Simulation summary

reduced-density amorphous InGaZnO4 (ρ = 4.75 g cm⁻³), O atom (bonded to 2 In and 1 Zn; to 3 In without the defect; 3.31 Å from the defect) at interstitial H (charge -1; as a hydroxyl; nearest metals Ga at 2.5 Å, Zn at 2.7 Å, In at 2.8 Å, In at 3.1 Å and In at 3.1 Å) by r²SCAN (remark: not checked against measurements; a learned potential made the glass; metals trap two of the electrons, and in HSE06 such forms are almost never as stable as charge +1; includes a lasting rearrangement of the glass; without the cell's charged background, about 0.2 eV higher per unit of positive charge; with the core hole its sign may differ) => ΔE_B(O 1s, initial state) with respect to the pristine-film O average -0.64 eV, initial-state contribution to the O 1s binding energy shift, referenced to the same atom with no defect present -0.28 eV
amorphous phase of In-Ga-Zn-O with 1:2:1 cation stoichiometry, O atom (bonded to 1 Ga and 3 Zn; 3.48 Å from the defect) at interstitial H (charge +1; as a hydroxyl; nearest metals Zn at 2.3 Å, Ga at 2.5 Å, In at 2.7 Å, Zn at 2.8 Å and Ga at 3.0 Å) by r²SCAN (remark: not checked against measurements; a learned potential made the glass; includes a lasting rearrangement of the glass; without the cell's charged background, about 0.2 eV higher per unit of positive charge; with the core hole its sign may differ) => ΔE_B(O 1s, initial state) with respect to the pristine-film O average -0.17 eV, initial-state contribution to the O 1s binding energy shift, referenced to the same atom with no defect present 0.10 eV
amorphous phase of In-Ga-Zn-O with 2:1:1 cation stoichiometry, O atom (bonded to 3 In; 3.82 Å from the defect) at interstitial H (charge -1; as H on metal; nearest metals Ga at 1.6 Å, Zn at 2.4 Å, In at 2.7 Å, In at 3.3 Å and In at 3.3 Å) by r²SCAN (remark: not checked against measurements; a learned potential made the glass; usually not the lowest form at this charge; without the cell's charged background, about 0.2 eV higher per unit of positive charge; with the core hole its sign may differ) => ΔE_B(O 1s, initial state) with respect to the pristine-film O average 0.29 eV, initial-state contribution to the O 1s binding energy shift, referenced to the same atom with no defect present -0.07 eV
amorphous In-Ga-Zn oxide (In:Ga:Zn = 1:4:1), O atom (bonded to 3 Ga; 3.80 Å from the defect) at interstitial H (charge -1; as a hydroxyl; nearest metals Ga at 2.4 Å, In at 2.4 Å, Ga at 2.6 Å, Ga at 2.7 Å and Ga at 3.3 Å) by r²SCAN (remark: not checked against measurements; a learned potential made the glass; metals trap two of the electrons, and in HSE06 such forms are almost never as stable as charge +1; includes a lasting rearrangement of the glass; without the cell's charged background, about 0.2 eV higher per unit of positive charge; with the core hole its sign may differ) => ΔE_B(O 1s, initial state) with respect to the pristine-film O average -0.04 eV, initial-state contribution to the O 1s binding energy shift, referenced to the same atom with no defect present 0.26 eV
amorphous phase of In-Ga-Zn-O with 1:1:4 cation stoichiometry, O atom (bonded to 1 In, 1 Ga and 2 Zn; 3.47 Å from the defect) at interstitial H (charge -1; as a hydroxyl; nearest metals Zn at 2.2 Å, Zn at 2.7 Å, In at 2.7 Å, Zn at 2.7 Å and Zn at 2.8 Å) by r²SCAN (remark: not checked against measurements; a learned potential made the glass; it may ionize in a larger cell; metals trap two of the electrons, and in HSE06 such forms are almost never as stable as charge +1; without the cell's charged background, about 0.2 eV higher per unit of positive charge; with the core hole its sign may differ) => ΔE_B(O 1s, initial state) with respect to the pristine-film O average 0.02 eV, initial-state contribution to the O 1s binding energy shift, referenced to the same atom with no defect present -0.09 eV
amorphous phase of In-Ga-Zn-O with 2:2:1 cation stoichiometry, O atom (bonded to 2 In, 1 Ga and 1 Zn; 3.84 Å from the defect) at interstitial H (charge +1; as a hydroxyl; nearest metals Ga at 2.3 Å, Ga at 2.5 Å, Zn at 2.6 Å, In at 2.7 Å and Zn at 3.2 Å) by r²SCAN (remark: not checked against measurements; a learned potential made the glass; without the cell's charged background, about 0.2 eV higher per unit of positive charge; with the core hole its sign may differ) => ΔE_B(O 1s, initial state) with respect to the pristine-film O average -0.39 eV, initial-state contribution to the O 1s binding energy shift, referenced to the same atom with no defect present 0.12 eV
amorphous In-Ga-Zn oxide (In:Ga:Zn = 5:1:3), O atom (bonded to 3 In and 1 Zn; to 2 In and 2 Zn without the defect; 3.86 Å from the defect) at interstitial H (charge -1; as a hydroxyl; nearest metals Zn at 2.7 Å, In at 2.8 Å, In at 2.8 Å, In at 2.8 Å and Zn at 2.9 Å) by r²SCAN (remark: not checked against measurements; a learned potential made the glass; it may ionize in a larger cell; metals trap two of the electrons, and in HSE06 such forms are almost never as stable as charge +1; includes a lasting rearrangement of the glass; without the cell's charged background, about 0.2 eV higher per unit of positive charge; with the core hole its sign may differ) => ΔE_B(O 1s, initial state) with respect to the pristine-film O average -0.04 eV, initial-state contribution to the O 1s binding energy shift, referenced to the same atom with no defect present 0.01 eV
amorphous phase of In-Ga-Zn-O with 3:1:1 cation stoichiometry, O atom (neighbours Zn at 1.95 Å (which has 4 O), Zn at 1.96 Å (4 O), Zn at 2.05 Å (4 O), In at 2.23 Å (6 O); 2.9 Å from the defect) at an O vacancy (charge +2; the missing O was bonded to 2 In and 2 Zn; nearest metals In at 2.0 Å, Zn at 2.3 Å, Zn at 2.3 Å, In at 3.0 Å and Zn at 3.4 Å) by r²SCAN (remark: not checked against measurements; a learned potential made the glass; includes a lasting rearrangement of the glass; without the cell's charged background, about 0.2 eV higher per unit of positive charge; with the core hole its sign may differ) => ΔE_B(O 1s, initial state) with respect to the pristine-film O average 0.61 eV, initial-state contribution to the O 1s binding energy shift, referenced to the same atom with no defect present 0.76 eV
amorphous phase of In-Ga-Zn-O with 1:3:6 cation stoichiometry, O atom (bonded to 1 Ga and 2 Zn; to 2 Ga and 2 Zn without the defect; 1.87 Å from the defect) at interstitial H (charge -1; as a hydroxyl; nearest metals Ga at 2.3 Å, Zn at 2.4 Å, Zn at 2.5 Å, Zn at 2.6 Å and Zn at 2.6 Å) by r²SCAN (remark: not checked against measurements; a learned potential made the glass; metals trap two of the electrons, and in HSE06 such forms are almost never as stable as charge +1; includes a lasting rearrangement of the glass; without the cell's charged background, about 0.2 eV higher per unit of positive charge; with the core hole its sign may differ) => ΔE_B(O 1s, initial state) with respect to the pristine-film O average -0.24 eV, initial-state contribution to the O 1s binding energy shift, referenced to the same atom with no defect present -0.85 eV
amorphous Ga2O3, O atom (bonded to 3 Ga; 3.62 Å from the defect) at an O vacancy holding one H (charge -1; as H on metal; the missing O was bonded to 4 Ga; nearest metals Ga at 1.2 Å, Ga at 1.5 Å, Ga at 3.2 Å, Ga at 3.4 Å and Ga at 3.4 Å) by r²SCAN (remark: not checked against measurements; a learned potential made the glass; metals trap two of the electrons, and in HSE06 such forms are almost never as stable as charge +1; without the cell's charged background, about 0.2 eV higher per unit of positive charge; with the core hole its sign may differ) => ΔE_B(O 1s, initial state) with respect to the pristine-film O average 0.17 eV, initial-state contribution to the O 1s binding energy shift, referenced to the same atom with no defect present -0.13 eV
amorphous phase of In-Ga-Zn-O with 1:3:2 cation stoichiometry, O atom (bonded to 1 Ga and 2 Zn; 2.44 Å from the defect) at interstitial H (charge -1; as H on metal; nearest metals Ga at 1.5 Å, Zn at 2.5 Å, In at 2.5 Å, Ga at 3.0 Å and Zn at 3.4 Å) by r²SCAN (remark: not checked against measurements; a learned potential made the glass; usually not the lowest form at this charge; without the cell's charged background, about 0.2 eV higher per unit of positive charge; with the core hole its sign may differ) => ΔE_B(O 1s, initial state) with respect to the pristine-film O average -0.35 eV, initial-state contribution to the O 1s binding energy shift, referenced to the same atom with no defect present -0.24 eV
amorphous phase of In-Ga-Zn-O with 10:1:1 cation stoichiometry, O atom (bonded to 3 In and 1 Ga; 3.37 Å from the defect) at an O vacancy holding two H (charge +2; as one H on metal and a hydroxyl; the missing O was bonded to 4 In; nearest metals In at 2.1 Å, In at 2.2 Å, In at 2.3 Å, In at 2.3 Å and In at 3.4 Å) by r²SCAN (remark: not checked against measurements; a learned potential made the glass; without the cell's charged background, about 0.2 eV higher per unit of positive charge; with the core hole its sign may differ) => ΔE_B(O 1s, initial state) with respect to the pristine-film O average 0.73 eV, initial-state contribution to the O 1s binding energy shift, referenced to the same atom with no defect present 0.24 eV
amorphous In-Ga-Zn oxide (In:Ga:Zn = 3:1:2), O atom (of a hydroxyl; neighbours Zn at 2.02 Å (which has 4 O), In at 2.24 Å (5 O); H at 0.985 Å; 0.98 Å from the defect) at interstitial H (charge -1; as a hydroxyl; nearest metals Zn at 2.4 Å, Zn at 2.4 Å, Zn at 2.6 Å, In at 2.6 Å and In at 2.7 Å) by r²SCAN (remark: not checked against measurements; a learned potential made the glass; it may ionize in a larger cell; metals trap two of the electrons, and in HSE06 such forms are almost never as stable as charge +1; without the cell's charged background, about 0.2 eV higher per unit of positive charge; with the core hole its sign may differ) => ΔE_B(O 1s, initial state) with respect to the pristine-film O average 0.48 eV, initial-state contribution to the O 1s binding energy shift, referenced to the same atom with no defect present 0.59 eV
amorphous oxide of In and Zn in the atomic ratio 1:5, O atom (bonded to 4 Zn; 2.62 Å from the defect) at an O vacancy (charge +2; the missing O was bonded to 4 Zn; nearest metals Zn at 1.9 Å, Zn at 2.0 Å, Zn at 2.1 Å, Zn at 2.5 Å and Zn at 2.9 Å) by r²SCAN (remark: not checked against measurements; a learned potential made the glass; without the cell's charged background, about 0.2 eV higher per unit of positive charge; with the core hole its sign may differ) => ΔE_B(O 1s, initial state) with respect to the pristine-film O average 0.43 eV, initial-state contribution to the O 1s binding energy shift, referenced to the same atom with no defect present 0.26 eV
amorphous oxide of In and Ga in the atomic ratio 3:1, O atom (bonded to 4 In; 1.68 Å from the defect) at interstitial H (charge -1; as a hydroxyl; nearest metals In at 2.7 Å, In at 2.7 Å, In at 2.7 Å, In at 2.8 Å and In at 2.9 Å) by r²SCAN (remark: not checked against measurements; a learned potential made the glass; it may ionize in a larger cell; metals trap two of the electrons, and in HSE06 such forms are almost never as stable as charge +1; without the cell's charged background, about 0.2 eV higher per unit of positive charge; with the core hole its sign may differ) => ΔE_B(O 1s, initial state) with respect to the pristine-film O average 0.06 eV, initial-state contribution to the O 1s binding energy shift, referenced to the same atom with no defect present 0.15 eV
amorphous In-Ga-Zn oxide (In:Ga:Zn = 1:1:2), O atom (bonded to 1 In, 1 Ga and 3 Zn; to 1 In, 1 Ga and 2 Zn without the defect; 2.91 Å from the defect) at an O vacancy (charge 0; the missing O was bonded to 1 In, 1 Ga and 2 Zn; nearest metals Ga at 1.7 Å, Zn at 1.7 Å, In at 1.8 Å, Zn at 2.3 Å and In at 3.4 Å) by r²SCAN (remark: not checked against measurements; a learned potential made the glass; with the core hole its sign may differ) => ΔE_B(O 1s, initial state) with respect to the pristine-film O average -0.27 eV, initial-state contribution to the O 1s binding energy shift, referenced to the same atom with no defect present -0.10 eV
amorphous oxide of Ga and Zn in the atomic ratio 1:1, O atom (bonded to 2 Ga and 1 Zn; 3.12 Å from the defect) at an O vacancy holding one H (charge -1; as H on metal; the missing O was bonded to 1 Ga and 3 Zn; nearest metals Ga at 1.5 Å, Zn at 1.7 Å, Zn at 1.8 Å, Zn at 2.0 Å and Ga at 3.3 Å) by r²SCAN (remark: not checked against measurements; a learned potential made the glass; metals trap two of the electrons, and in HSE06 such forms are almost never as stable as charge +1; without the cell's charged background, about 0.2 eV higher per unit of positive charge; with the core hole its sign may differ) => ΔE_B(O 1s, initial state) with respect to the pristine-film O average -0.04 eV, initial-state contribution to the O 1s binding energy shift, referenced to the same atom with no defect present -0.06 eV
amorphous In-Ga oxide (In:Ga = 1:1), O atom (bonded to 2 In and 1 Ga; 2.90 Å from the defect) at an O vacancy holding one H (charge -1; as H on metal; the missing O was bonded to 2 In and 1 Ga; nearest metals In at 1.8 Å, In at 2.1 Å, Ga at 2.1 Å, In at 3.7 Å and Ga at 3.7 Å) by r²SCAN (remark: not checked against measurements; a learned potential made the glass; metals trap two of the electrons, and in HSE06 such forms are almost never as stable as charge +1; without the cell's charged background, about 0.2 eV higher per unit of positive charge; with the core hole its sign may differ) => ΔE_B(O 1s, initial state) with respect to the pristine-film O average -0.23 eV, initial-state contribution to the O 1s binding energy shift, referenced to the same atom with no defect present -0.07 eV
amorphous phase of In-Ga-Zn-O with 4:1:1 cation stoichiometry, O atom (bonded to 3 In and 1 Ga; 2.45 Å from the defect) at interstitial H (charge +1; as a hydroxyl; nearest metals In at 2.6 Å, Zn at 2.6 Å, In at 2.7 Å, In at 2.8 Å and Ga at 3.2 Å) by r²SCAN (remark: not checked against measurements; a learned potential made the glass; without the cell's charged background, about 0.2 eV higher per unit of positive charge; with the core hole its sign may differ) => ΔE_B(O 1s, initial state) with respect to the pristine-film O average 0.61 eV, initial-state contribution to the O 1s binding energy shift, referenced to the same atom with no defect present 0.01 eV
amorphous oxide of In and Ga in the atomic ratio 1:5, O atom (bonded to 1 In and 2 Ga; to 2 In and 2 Ga without the defect; 2.45 Å from the defect) at an O vacancy (charge +2; the missing O was bonded to 1 In and 3 Ga; nearest metals In at 2.0 Å, Ga at 2.2 Å, Ga at 2.4 Å, Ga at 2.8 Å and Ga at 3.3 Å) by r²SCAN (remark: not checked against measurements; a learned potential made the glass; includes a lasting rearrangement of the glass; without the cell's charged background, about 0.2 eV higher per unit of positive charge; with the core hole its sign may differ) => ΔE_B(O 1s, initial state) with respect to the pristine-film O average 0.75 eV, initial-state contribution to the O 1s binding energy shift, referenced to the same atom with no defect present 0.45 eV
amorphous phase of In-Ga-Zn-O with 2:1:3 cation stoichiometry, O atom (bonded to 2 In and 2 Zn; 3.07 Å from the defect) at interstitial H (charge +1; as a hydroxyl; nearest metals Zn at 2.3 Å, Zn at 2.3 Å, Zn at 2.7 Å, Zn at 2.7 Å and Ga at 2.8 Å) by r²SCAN (remark: not checked against measurements; a learned potential made the glass; without the cell's charged background, about 0.2 eV higher per unit of positive charge; with the core hole its sign may differ) => ΔE_B(O 1s, initial state) with respect to the pristine-film O average 0.38 eV, initial-state contribution to the O 1s binding energy shift, referenced to the same atom with no defect present -0.20 eV
amorphous phase of In-Ga-Zn-O with 4:2:3 cation stoichiometry, O atom (bonded to 1 In and 2 Ga; 3.29 Å from the defect) at an O vacancy holding one H (charge +1; as H on metal; the missing O was bonded to 2 In and 1 Zn; nearest metals In at 2.0 Å, Zn at 2.1 Å, In at 2.1 Å, Ga at 3.5 Å and In at 3.5 Å) by r²SCAN (remark: not checked against measurements; a learned potential made the glass; without the cell's charged background, about 0.2 eV higher per unit of positive charge; with the core hole its sign may differ) => ΔE_B(O 1s, initial state) with respect to the pristine-film O average 0.62 eV, initial-state contribution to the O 1s binding energy shift, referenced to the same atom with no defect present -0.06 eV
amorphous phase of In-Ga-Zn-O with 2:1:2 cation stoichiometry, O atom (bonded to 2 Ga and 1 Zn; 3.49 Å from the defect) at an O vacancy holding one H (charge -1; as H on metal; the missing O was bonded to 1 In, 1 Ga and 1 Zn; nearest metals Ga at 1.8 Å, Zn at 2.0 Å, In at 2.5 Å, Zn at 3.0 Å and Zn at 3.3 Å) by r²SCAN (remark: not checked against measurements; a learned potential made the glass; it may ionize in a larger cell; metals trap two of the electrons, and in HSE06 such forms are almost never as stable as charge +1; includes a lasting rearrangement of the glass; without the cell's charged background, about 0.2 eV higher per unit of positive charge; with the core hole its sign may differ) => ΔE_B(O 1s, initial state) with respect to the pristine-film O average 0.07 eV, initial-state contribution to the O 1s binding energy shift, referenced to the same atom with no defect present 0.39 eV
amorphous Ga-Zn oxide (Ga:Zn = 2:1), O atom (bonded to 2 Ga and 1 Zn; 2.84 Å from the defect) at an O vacancy (charge +2; the missing O was bonded to 3 Ga; nearest metals Ga at 2.2 Å, Ga at 2.2 Å, Ga at 2.8 Å, Ga at 3.3 Å and Zn at 3.4 Å) by r²SCAN (remark: not checked against measurements; a learned potential made the glass; includes a lasting rearrangement of the glass; without the cell's charged background, about 0.2 eV higher per unit of positive charge; with the core hole its sign may differ) => ΔE_B(O 1s, initial state) with respect to the pristine-film O average 0.86 eV, initial-state contribution to the O 1s binding energy shift, referenced to the same atom with no defect present 0.17 eV